Calculated properties

| Formula | Case | Functional | Remark | ¹⁷O quadrupolar coupling constant C_Q [MHz] |
|---|---|---|---|---|
| low-density a-InGaZnO$_4$ model with ρ = 5.53 g·cm⁻³ | O atom (bonded to 2 In and 1 Ga; 3.81 Å from the defect) at an O vacancy (charge 0; the missing O was bonded to 2 In and 1 Ga; nearest metals Ga at 1.8 Å, In at 1.8 Å, In at 2.7 Å, Ga at 2.9 Å and Zn at 3.3 Å) | LAK on r²SCAN geometries | such values missed their lab check; a learned potential made the glass | 4.92 |